HSEsol run on B2ReTi [Amm2, no. 38] finished: atomic volume = 9.7 A^3/atom
HSE06 run on B2NbW [Amm2, no. 38] finished: atomic volume = 10.7 A^3/atom